Simulation summary

formula, space group, method, formation energy [eV per atom]
CuNi3Rh2, "Fddd, orthorhombic", r2SCAN, 0.04
FeKS3Zr, "Cmcm, orthorhombic", r2SCAN, -1.44
GaHfIrMg, "F-43m, cubic", r2SCAN, -0.59
Br6CuKSb, "C2, monoclinic", r2SCAN+rVV10, -0.83
BiF6K2Na, "P2_1/c, monoclinic", r2SCAN, -2.84
Ba6MgSr, "I4/mmm, tetragonal", r2SCAN, 0.02
Cu6NiRh, "Amm2, orthorhombic", r2SCAN, 0.04
NP3Sc8Se4, "R-3m, rhombohedral", r2SCAN, -1.81
LaNi6Sn6, "Immm, orthorhombic", r2SCAN, -0.23
Ag3F7Rh, "Cm, monoclinic", r2SCAN, -1.46
CsTaMoO6, Imma, r2SCAN, -2.59
Cl6K2RbY, "R3, rhombohedral", r2SCAN+rVV10, -2.47
Bi2Cs5Cu, "R-3m, rhombohedral", r2SCAN+rVV10, -0.45
Hf9SeW4, "P6_3/mmc, hexagonal", r2SCAN, -0.27
GdO4V, "P4/nbm, tetragonal", r2SCAN, -3.18
Ge3O9RaTi, "P-6c2, hexagonal", r2SCAN, -2.39
TaWCr4, F-43m, r2SCAN, 0.17
LaOSbZn, "R-3m, rhombohedral", r2SCAN, -1.87
AcBiO8V2, "I-4m2, tetragonal", r2SCAN, -2.68
C11H11ClN4O2, Cc, r2SCAN+rVV10, -0.23
ordered RbAuTe0.5Se0.5, "Amm2, orthorhombic", r2SCAN+rVV10, -0.76
Se4Sn2Sr, "Pnma, orthorhombic", r2SCAN+rVV10, -0.94
Gd2O8PV, "I-4m2, tetragonal", r2SCAN, -3.24
PdSn3Sr2, "Cm, monoclinic", r2SCAN, -0.68
C29H28O4, "I-4, tetragonal", r2SCAN+rVV10, -0.12
C2NS3Sc6, "C2/m, monoclinic", r2SCAN, -1.76
Fe6CoNi, R-3m, r2SCAN, -0.09
Rb2Hg2PdBr4Cl4, C2/m, r2SCAN+rVV10, -1.17
Zr3Nb2Ge3, P63/mcm, r2SCAN, -0.80
C2Nb2Ti, "C2/c, monoclinic", r2SCAN, -0.70
Cl2Cu5O8Se2, "P2_1/c, monoclinic", r2SCAN, -0.79
Cl8H2KOs, "P-1, triclinic", r2SCAN+rVV10, -0.96